First-principles data

formula & symmetry & case & method & remark & result \\
\hline
MgZn4O5 & R3m & - & PBE & - & bulk modulus K 126 GPa \\
Si5C & - & (11-20) thin film, film thickness ~7 Å, {110}-oriented with respect to the parent cubic axes & PBE+D3 & - & workfunction 4.78 eV \\
hexagonal BiIn & No. 194 & (11-20) slab, d_slab = 6.5 Å & r2SCAN & doubtful: it includes the strain energy of another functional's geometry & surface energy γ 0.35 J m⁻² \\
FeSi-type RuSi & P213 & (001) surface, 7.1 Å film & PET-MAD-S 1.6 (machine-learned potential) & - & surface energy γ 2.34 J m⁻² \\
beta-ZrNCl & - & neutral Cl self-interstitial, 24-atom cell, μ_i = μ_i(pure element) & SCAN & doubtful: it includes the strain energy of another functional's geometry & formation enthalpy 3.16 eV \\
hexagonal WSiC2 & No. 186 & Cr on the W site, 1/8 substitution & LDA & doubtful: it includes the strain energy of another functional's geometry & substitution energy E_sub 0.14 eV \\
Ba4TiFeTa2O12 & I4/mmm & - & WC & - & magnetic moment per atom 0.21 μ_B/atom \\
monoclinic ordered Ba0.5Ca0.5Al3.5Ga0.5 & No. 3 & - & PBE & - & formation enthalpy -0.23 eV atom⁻¹ \\